crystal & symmetry & system & theory & remark & near-Fermi-level density of states (DOS, window half-width ≈ 0.4 eV) [states/eV per atom] \\
\hline
Sc10Ga3As3 & P-62m & Ti substituting for Sc (next to 3 As, 3 Ga and 2 Sc), 5% Ti & PBEsol & doubtful: the average over energy may be far from the value at the Fermi level itself, and can even change the other way & 0.795 \\
hexagonal yttrium disilicide & - & Ir incorporated on the Si sublattice, Ir doping level: 2.08% & PBEsol & - & 0.476 \\